First-principles data

r²SCAN predicts that Ba8Sc (I4/mmm) has a d ln μ/d ln V of the magnetic moment μ of 0.73 and an incompressibility K of 8.8 GPa.
r2SCAN+rVV10 gives Bi2Sn3Te6 (R-3m) a bulk modulus B0 of 36 GPa.